Calculated properties

Calculations on Mn4Al5Si3 in P4mm with r2SCAN+rVV10 (remark: the magnetic order is undecided) yield a largest atomic moment of 2.77 μB, a magnetisation of 0.18 T, a size of the spin polarisation at Fermi level of 29 % and a lead of parallel spins over the best other order of 0.0 meV per magnetic atom. With r2SCAN meta-GGA, we obtain for Pt6V2Ti in Immm, orthorhombic a largest atomic moment of 1.15 μB, a magnetisation of 0.00 T, a size of the spin polarisation at Fermi level of 0.00 % and a lead of parallel spins over the best other order of -49 meV per magnetic atom. Calculations on SrC3H in P-3m1, trigonal with r2SCAN meta-GGA (remark: the magnetic order is undecided) yield a largest atomic moment of 0.03 μB, a magnetisation of 0.04 T and a size of the spin polarisation at Fermi level of 13 %. With r2SCAN+U, we obtain for Cr12Ni8Tl3RbCs4O48 in R3, rhombohedral (remark: the magnetic order is undecided) a largest atomic moment of 1.70 μB, a magnetisation of 0.00 T and a lead of parallel spins over the best other order of -1 meV per magnetic atom. With r2SCAN+U, we obtain for SrMnO3 in Pm-3m a largest atomic moment of 2.51 μB, a magnetisation of 0.00 T and a lead of parallel spins over the best other order of -69 meV per magnetic atom. Experimentally, SrMnO3 (Pm-3m) has an ordered moment of 2.6 μB (cubic, for Mn, 77 K). With r2SCAN+rVV10, we obtain for LiZnTiWO6 in R3 (remark: the magnetic order is undecided) a largest atomic moment of 0.31 μB, a magnetisation of 0.11 T, a size of the spin polarisation at Fermi level of 66 % and a lead of parallel spins over the best other order of 1.3 meV per magnetic atom. Calculations on NiCoZr4 in I422, tetragonal with r2SCAN meta-GGA yield a largest atomic moment of 0.68 μB, a magnetisation of 0.00 T, a size of the spin polarisation at Fermi level of 0.00 % and a lead of parallel spins over the best other order of -8 meV per magnetic atom. Calculations on Mn6TeO12 in R-3, rhombohedral with HSE06 hybrid DFT yield a largest atomic moment of 3.29 μB, a magnetisation of 0.00 T and a lead of parallel spins over the best other order of -24 meV per magnetic atom. With r2SCAN+U+rVV10, we obtain for VF4 in Pmna, orthorhombic a largest atomic moment of 0.75 μB, a magnetisation of 0.00 T and a lead of parallel spins over the best other order of -8 meV per magnetic atom. Calculations on RhAcLa2O7 in Cmcm, orthorhombic with r2SCAN meta-GGA (remark: the magnetic order is undecided) yield a largest atomic moment of 0.90 μB, a magnetisation of 0.14 T and a lead of parallel spins over the best other order of 0.0 meV per magnetic atom. Calculations on MnGeN2 in Pna21 with r2SCAN meta-GGA yield a largest atomic moment of 3.86 μB, a magnetisation of 0.00 T and a lead of parallel spins over the best other order of -224 meV per magnetic atom. In the lab, it shows an ordered moment of 3.5 μB (for Mn, 298 K). With r2SCAN+U, we obtain for MoLa2SrO6 in P21/c, monoclinic a largest atomic moment of 1.11 μB, a magnetisation of 0.00 T and a lead of parallel spins over the best other order of -2 meV per magnetic atom. Calculations on V2SiAs in P-6m2 with r2SCAN meta-GGA yield a largest atomic moment of 1.18 μB, a magnetisation of 0.00 T, a size of the spin polarisation at Fermi level of 0.00 % and a lead of parallel spins over the best other order of -5 meV per magnetic atom. With r2SCAN meta-GGA, we obtain for FeEu2H6 in Fm-3m, cubic a largest atomic moment of 6.72 μB, a magnetisation of 1.70 T and a lead of parallel spins over the best other order of 17 meV per magnetic atom. Calculations on TlPbCo2GeO4(PO4) in P21 with r2SCAN+U yield a largest atomic moment of 2.53 μB, a magnetisation of 0.00 T and a lead of parallel spins over the best other order of -1.6 meV per magnetic atom. Calculations on PdFe in P4/mmm, tetragonal with r2SCAN meta-GGA yield a largest atomic moment of 3.42 μB, a magnetisation of 1.42 T, a size of the spin polarisation at Fermi level of 63 % and a lead of parallel spins over the best other order of 6 meV per magnetic atom. Experiment gives Fe0.5Pd0.5 (alloy, disordered fcc, Fm-3m) an ordered moment of 3 μB (for Fe, approximate, neutron diffraction). Experiment gives PdFe (L1_0, P4/mmm) a saturation magnetisation of 1.382 T (298 K).